DFT results

## Ga2S2Te [I41md, #109], C_Ga, 1 of 16 replaced
HSE results
unit-cell parameter a: 7.134 Å
c-axis lattice parameter: 10.08 Å
average bond length at the dopant site (4 nearest neighbors): 2.062 Å
volumetric strain based on volume per atom: -2.837 %

## Au4Zn(0001) slab [R-3m, #166], 11.4 Å thick film
GGA-PBEsol results
surface energy per unit area: 0.88 J/m2

## EuCa2Sn4 [Immm]
r²SCAN results
net spin moment: 1.01 Bohr magnetons per atom

## Al2CuISe3 [Cm, #8]
GGA-PBEsol results
remark: doubtful
orientationally averaged effective hole mass (harmonic average): 0.903 m0